Simulation summary

At the GAM level, BiAgNa2S4 in P2 (remark: doubtful: it includes the strain energy of another functional's geometry) shows an energy difference ΔE with respect to the I-4 ordered configuration of 48.88 meV per atom.

At the HSE06 level, GaInLiNaS4 in C2 (remark: doubtful: it includes the strain energy of another functional's geometry) shows an energy difference ΔE with respect to the I-4 ordered configuration of 42.35 meV per atom.

At the MACE-MPA-0 (machine-learned potential) level, HgZnSn2Sb4 in Fmm2 shows an energy difference ΔE with respect to the I-4 ordered configuration of -2.628 meV per atom.

At the PBEsol level, ZnMgHg2Se4 in Aem2 shows an energy difference ΔE with respect to the I-4 ordered configuration of -1.014 meV per atom.

According to PBEsol, SnZnBeGeP4 in Ama2 (remark: doubtful: it relaxed to a cell whose proportions differ from the given one's by over 8%) has an energy difference ΔE with respect to the I-4 ordered configuration of 26.34 meV per atom.

According to PBEsol, ordered Sn0.125Ge0.125Si0.75 in C2 (C2 site ordering) has an energy difference ΔE with respect to the I-4 ordered configuration of -1.473 meV per atom.

According to r2SCAN, InAg2AsS4 in Ama2 (remark: doubtful: the cells may differ in a second way, such as a distortion that only some of them made, so their differences needn't come from the stated change) has an energy difference ΔE with respect to the I-4 ordered configuration of -41.78 meV per atom.

According to PBEsol, Sn2ZnMgAs4 in Ama2 has an energy difference ΔE with respect to the I-4 ordered configuration of 27.20 meV per atom.

At the r2SCAN level, AgAuGa2Se4 in Fmm2 shows an energy difference ΔE with respect to the I-4 ordered configuration of 31.33 meV per atom.

According to revPBE0, AlGa2BiN4 in Ama2 (remark: doubtful: it includes the strain energy of another functional's geometry) has an energy difference ΔE with respect to the I-4 ordered configuration of 1.503 meV per atom.

According to B3LYP, BeHgGe2P4 in Ama2 (remark: doubtful: it includes the strain energy of another functional's geometry) has an energy difference ΔE with respect to the I-4 ordered configuration of 28.36 meV per atom.

According to HSE06, MgAl2Se4 in Aem2 has an energy difference ΔE with respect to the I-4 ordered configuration of 20.16 meV per atom.

According to revM06, ZnCu2GeS4 in Aem2 (remark: doubtful: it includes the strain energy of another functional's geometry) has an energy difference ΔE with respect to the I-4 ordered configuration of 10.20 meV per atom.

According to r2SCAN, SnHg2SiP4 in Fmm2 has an energy difference ΔE with respect to the I-4 ordered configuration of 45.42 meV per atom.

At the PET-OMAD-S (machine-learned potential) level, SnGe2C4Si in I-42m shows an energy difference ΔE with respect to the I-4 ordered configuration of -13.27 meV per atom.

At the SevenNet-l3i5 (machine-learned potential) level, CdSnZn2Te4 in Fmm2 shows an energy difference ΔE with respect to the I-4 ordered configuration of 8.412 meV per atom.